Computed values

PET-OMAD-S+D3(BJ) (machine-learned potential) gives trigonal W2Mo2S7Se (P3m1) (-0.75% isotropic strain within the (0001) plane) an average volume per atom of 16.5 A^3/atom.
r2SCAN predicts that Ca3SrO4 (Cmmm) has an average volume per atom of 14.8 A^3/atom.
HSE06 predicts that cubic TaNiSi (F-43m) (-1% isotropic strain within the (001) plane) has a calculated band gap of 0.00 eV.
PBEsol predicts that Y2ScGaN (P4/mmm) has an average volume per atom of 19.2 A^3/atom.
PBEsol gives monoclinic Sr2Ca2Zn2P2BiSb (Cm) a K_0 of 44 GPa.
PBEsol predicts that orthorhombic GeSi2 (Fddd) has a density of states within about 0.2 eV of the Fermi energy of 0.444 states/eV per atom.
rev-vdW-DF2 gives orthorhombic TiFe2Co2Au (Imm2) (+2% isotropic strain within the (001) plane) (remark: doubtful) a density of states within about 0.2 eV of the Fermi energy of 0.806 states/eV per atom, a spin polarisation near the Fermi level of -46.47 % and a maximum local spin moment of 2.333 μB.
PBEsol gives CaAg2S2 (P-3m1) (remark: doubtful) a static relative permittivity of 15.7.
PET-MAD-S 1.6 (machine-learned potential) predicts that HfAsN (P4/nmm) has a formation enthalpy of -1.28 eV atom⁻¹.
r2SCAN gives monoclinic Li2PbGeTeS2Se (Cm) a max. Γ phonon freq. (computed cell) of 384.0 cm⁻¹.
vdW-DF2 predicts that orthorhombic WAlO4 (Cmmm) has a density of states within about 0.2 eV of the Fermi energy of 0.229 states/eV per atom.
HISS gives rhombohedral KCO3 (R-3c) a c44 of 7.86 GPa, a ν_VRH of 0.351, a polycrystalline longitudinal sound velocity of 3.656 km s⁻¹, a polycrystalline transverse sound velocity of 1.750 km s⁻¹ and a Θ_D (elastic) of 224.1 K.